Simulation summary

Calculations on a Fe substitutional on Pd (FePd) in TiPd2 (#139) (1 out of 18) with r²SCAN+rVV10 yield a density of states within about 0.4 eV of the Fermi level of 0.635 states/eV per atom, a spin polarisation near the Fermi level of -9.21 %, a net spin moment of the cell of 2.876 μB and a largest spin moment on one atom of 3.057 μB.
With HSE, we obtain for Ti4Cu3O12 (Im-3) a density of states within about 0.4 eV of the Fermi level of 0.268 states/eV per atom.
Calculations on a neutral Ga vacancy in Cu2MnGaSe4 (I-42m) (32-atom cell) with r²SCAN+rVV10 yield a density of states within about 0.4 eV of the Fermi level of 0.469 states/eV per atom, a spin polarisation near the Fermi level of 52.62 %, a net spin moment of the cell of 13.01 μB and a largest spin moment on one atom of 4.231 μB.
Calculations on Ba2AuIn4Ge3 (#115) with GGA-PBEsol yield a density of states within about 0.4 eV of the Fermi level of 0.390 states/eV per atom.
With GGA-PBEsol, we obtain for Au3InGaSn (#11) a density of states within about 0.4 eV of the Fermi level of 0.331 states/eV per atom.
With WC, we obtain for Mg4GaSn3 (P4/mmm) (remark: doubtful) a density of states within about 0.4 eV of the Fermi level of 0.436 states/eV per atom.
Calculations on a Ge substitutional on Al (GeAl) (next to 6 Ni and 2 Ru) in RuNi2Al3 (#164) (1 out of 18) with GGA-PBEsol yield a density of states within about 0.4 eV of the Fermi level of 0.518 states/eV per atom.
With r²SCAN+rVV10, we obtain for neutral antisite W on the Mg sublattice (WMg) in Mg2WRh3 (#123) (24-site supercell) a density of states within about 0.4 eV of the Fermi level of 0.497 states/eV per atom.
With r²SCAN+SOC, we obtain for Y6PdIn2 (P-62m) a density of states within about 0.4 eV of the Fermi level of 1.284 states/eV per atom.
With GGA-PBEsol, we obtain for Mn21Au2C6 (#8) (intermediate pair) (remark: doubtful) a density of states within about 0.4 eV of the Fermi level of 1.064 states/eV per atom, a spin polarisation near the Fermi level of 1.51 %, a net spin moment of the cell of 7.134 μB, a largest spin moment on one atom of 2.144 μB and an interaction energy of the pair (negative for attraction) of -0.169 eV.
Calculations on a Zn substitutional on Ni (ZnNi) (5-fold site) in Sr2MnNi3Ge4 (#21) (1 out of 9) with WC yield a density of states within about 0.4 eV of the Fermi level of 0.602 states/eV per atom, a spin polarisation near the Fermi level of 2.06 %, a net spin moment of the cell of 8.668 μB and a largest spin moment on one atom of 3.176 μB.
With GGA-PBEsol, we obtain for a C substitutional on Si (CSi) in pentatitanium trisilicide (Ti5Si3) (#193) (dopant: C, 16.7%) a density of states within about 0.4 eV of the Fermi level of 0.692 states/eV per atom.
With GGA-PBEsol, we obtain for neutral antisite Ag on the La sublattice (AgLa) (next to 3 Ag and 4 Pd) in La4PdAg3 (#25) (32-site supercell) a density of states within about 0.4 eV of the Fermi level of 0.955 states/eV per atom.
Calculations on a Ta substitutional on Nb (TaNb) (next to 6 C) in Nb2W4C3N3 (#156) (dopant: Ta, 16.7%) with GGA-PBEsol yield a density of states within about 0.4 eV of the Fermi level of 0.271 states/eV per atom.
Calculations on CoNi4 (#87) with PBEsol+SOC yield a density of states within about 0.4 eV of the Fermi level of 1.357 states/eV per atom, a largest spin moment on one atom of 1.718 μB and a largest orbital moment on one atom, in size of 0.073 μB.
With r²SCAN, we obtain for an In substitutional on Al (InAl) (site 1 of 3) in TiAl5 (#12) (1 out of 30) a density of states within about 0.4 eV of the Fermi level of 0.590 states/eV per atom.
With TM, we obtain for Ti substituting for Ta in K2TaRuO6 (Fm-3m) (1 in 4) (remark: not the ground state; doubtful) a density of states within about 0.4 eV of the Fermi level of 0.370 states/eV per atom, a spin polarisation near the Fermi level of 29.28 %, a net spin moment of the cell of 6.112 μB and a largest spin moment on one atom of 1.000 μB.
Calculations on a Zn substitutional on Al (ZnAl) (11-fold site) in epsilon-Fe5Al8 (1 out of 16) with HSEsol yield a density of states within about 0.4 eV of the Fermi level of 0.305 states/eV per atom, a spin polarisation near the Fermi level of -18.22 %, a net spin moment of the cell of 21.15 μB and a largest spin moment on one atom of 2.750 μB.
Calculations on Pd5Ag (C2/m) with optB86b-vdW yield a density of states within about 0.4 eV of the Fermi level of 1.504 states/eV per atom.
With TASK, we obtain for a Zr substitutional on Sc (ZrSc) in Sc2CuAl (#123) (dopant: Zr, 12.5%) a density of states within about 0.4 eV of the Fermi level of 0.577 states/eV per atom.
With mBEEF, we obtain for TaWCo3 (#9) a density of states within about 0.4 eV of the Fermi level of 0.779 states/eV per atom.
Calculations on a neutral missing Zr atom (VZr) (17-fold site) in Zr5Sn3C (#193) (36-site supercell) with LDA (remark: doubtful: the average over energy may be far from the value at the Fermi level itself, and can even change the other way) yield a density of states within about 0.4 eV of the Fermi level of 0.596 states/eV per atom.
With r²SCAN, we obtain for As substituting for Si (site 3 of 3) in PtPdSi (Pm) (1 in 12) a density of states within about 0.4 eV of the Fermi level of 0.176 states/eV per atom.
Calculations on a neutral missing Si atom (VSi) (next to 4 Mo, 5 Si and 1 W) in HfWMo2Si8 (#65) (24-site supercell) with BLYP yield a density of states within about 0.4 eV of the Fermi level of 0.434 states/eV per atom.
With mBEEF, we obtain for Y4GeSnSe2 (I-4m2) a density of states within about 0.4 eV of the Fermi level of 0.175 states/eV per atom.
With optB86b-vdW, we obtain for Ge2C (P21) a density of states within about 0.4 eV of the Fermi level of 0.126 states/eV per atom.
Calculations on a neutral Fe-on-Ag antisite in FePd9Ag2 (P4/mmm) (24-atom cell) with r²SCAN+rVV10 yield a density of states within about 0.4 eV of the Fermi level of 0.810 states/eV per atom, a spin polarisation near the Fermi level of -32.29 %, a net spin moment of the cell of 15.18 μB and a largest spin moment on one atom of 3.614 μB.
With HSE, we obtain for a Sb substitutional on As (SbAs) in ordered AlP0.5As0.5 (#166) (dopant: Sb, 5.56%) a density of states within about 0.4 eV of the Fermi level of 0.234 states/eV per atom.
Calculations on neutral antisite Zn on the Co sublattice (ZnCo) in ZrCoZn4 (#51) (24-site supercell) with MS-PBEl yield a density of states within about 0.4 eV of the Fermi level of 0.460 states/eV per atom.
With HSE, we obtain for Pt2Ni4Al5Ga (I4mm) (far pair) a density of states within about 0.4 eV of the Fermi level of 0.301 states/eV per atom.
Calculations on a neutral missing C atom (Va_C) (site 2 of 3) in Hf4VC5 (#166) (30-site supercell) with vdW-DF2 yield a density of states within about 0.4 eV of the Fermi level of 0.226 states/eV per atom.
With r²SCAN, we obtain for a neutral Ag vacancy in MoPt2Ag (P4/mmm) (32-atom cell) a density of states within about 0.4 eV of the Fermi level of 0.612 states/eV per atom.